GGA-PBE gives TlGaPAs (Pmm2) (remark: without LO-TO splitting) a highest-frequency Γ mode without LO–TO splitting of 303 cm⁻¹.